DFT results

r2SCAN run on ZrPt8 in I4/mmm, #139, on the lattice of WPt8 finished: mean distance to the nearest neighbour = 2.771 Å, mean distance from the Zr site to its 12 nearest neighbours = 2.774 Å
HSE06 run on AlN in F-43m finished: calculated band gap = 4.64 eV; vs experiment: band gap 5.34 eV (zincblende)
PBEsol run on Ga2SSe2 in Cm, #8 finished: volume = 23.3 Å³/atom
HSE12s run on H6O2ICl in R3m, #160 finished: calculated smallest direct gap = 5.669 eV
evGW@r2SCAN run on hexagonal digallium trisulfide finished: calculated band gap = 3.76 eV; vs experiment: Ga2S3 (Cc): band gap 3.2 eV
HSE06 run on K4H2ClBr in P2/m, #10, -1.5% biaxial strain in the (001) plane finished: calculated smallest direct gap = 4.750 eV, energy relative to the unstrained cell = 1.099 meV/atom, mean in-plane stress, positive in tension = -0.414 GPa
r2SCAN run on niobium(II) oxide (NbO) in Pm-3m, #221, at 2.5 GPa finished: density of states within about 0.2 eV of the Fermi level = 0.337 states/eV per atom, Drude plasma energy (mean over directions) = 5.407 eV, resistivity times mean free path, ρλ (mean over directions) = 11.18 10⁻¹⁶ Ω m²
WC run on ordered Mg0.75Zn0.25Se in I-42m, #121 finished: hole mass (harmonic mean over directions) = 0.418 m_e
TM run on ZrHf3CN3 in Amm2, #38 finished: energy of formation = -1.72 eV/atom
HSE06 run on K2HgPbO4 in P2/m, #10 finished: calculated band gap = 1.37 eV
r2SCAN+rVV10 run on Ba4Au2CuAgAs4 in Imm2, #44 finished: volume = 26.6 Å³/atom
LDA run on PbSnS2 in Amm2, #38 (remark: without LO-TO splitting) finished: top optical phonon = 253 cm-1
HISS run on ZnYScAl in F-43m, #216 finished: volume = 21.1 Å³/atom
r2SCAN run on MgCdSTe in P3m1 finished: lowest optical phonon at the zone centre (negative if imaginary) = 41.89 cm⁻¹, mean lattice thermal conductivity at 300 K = 8.039 W/(m K), lattice thermal conductivity across the c axis at 300 K = 8.283 W/(m K), lattice thermal conductivity along the c axis at 300 K = 7.552 W/(m K), mean lattice thermal conductivity at 300 K with a single isotope of each element = 8.310 W/(m K)
PET-OMat-S (machine-learned potential) run on MnGa4 in Im-3m, #229 finished: volume = 17.7 Å³/atom
HSEsol run on MgCd2Zn2S5 in Imm2, #44 (remark: without LO-TO splitting) finished: top optical phonon = 396 cm-1
PET-MAD-S 1.6 (machine-learned potential) run on Mg3Hg2ZnS6 in P3m1 (remark: without LO-TO splitting) finished: top optical phonon = 404 cm-1
r2SCAN+rVV10+SOC run on BaSrPb4Te6 in C2/m finished: volume = 36.2 Å³/atom
HSE06 run on ScNb2Zn in P4/mmm (remark: without LO-TO splitting) finished: top optical phonon = 256 cm-1
PBEsol run on GaIn2AlN4 in Cmmm, on the lattice of ScIn2AlN4 finished: calculated band gap = 0.42 eV
r2SCAN run on K3AgCl4 in Cmmm finished: static permittivity = 8.7
HSEsol run on Ga3AlAs2Sb2 in Pmm2, #25 finished: calculated smallest direct gap = 0.797 eV
LDA run on MnFe3Ni2Ge2 in Fmmm, #69 (remark: doubtful: it includes the strain energy of another functional's geometry) finished: energy of formation = -0.16 eV/atom
r2SCAN run on Ca2AgIn in P4/mmm, #123 finished: volume = 26.7 Å³/atom
rVV10 run on chalcopyrite CuBSe2 in I-42d, +0.5% biaxial strain in the (001) plane finished: calculated band gap = 1.42 eV
MS0 run on Tl3In2I5 in C2/m finished: calculated smallest direct gap = 2.028 eV
PET-OMAD-S (machine-learned potential) run on MgHg3S2Te2 in Amm2, #38 finished: volume = 29.2 Å³/atom
PBEsol run on Ta6CN2 in P-31m, #162 finished: bulk modulus = 297 GPa
HSE06 run on SnGe5Se5Te in P3m1, #156, at 1.5 GPa finished: calculated smallest direct gap = 0.581 eV
PET-MAD-S 1.6 (machine-learned potential) run on ordered Sn0.5Ge0.5C3 in P3m1, #156 (remark: without LO-TO splitting) finished: top optical phonon = 1206 cm-1
r2SCAN run on CaAu2Sn2 in P2_1/m, #11 finished: mean distance from the Ca site to its 18 nearest neighbours = 3.684 Å
PET-OMat-S (machine-learned potential) run on 4H-germanium in P6_3/mmc, #194, -2.4% uniaxial strain along [11-20] (remark: without LO-TO splitting) finished: top optical phonon = 284 cm-1; vs experiment: unstrained Ge (diamond type, Fd-3m): highest zone-centre phonon 301 cm⁻¹ (Raman scattering)